Computed values

When amorphous InGaZnO4 with an O vacancy, quenched at a rate of 270 K/ps (realization no. 8 of the 168-atom cell) is calculated with DD-PBE0 (remark: a learned potential made the glass; not checked against measurements; corrected for the glass's own relaxation), the transition level below conduction band (+2/0, between each charge's most stable site) is 0.35 eV.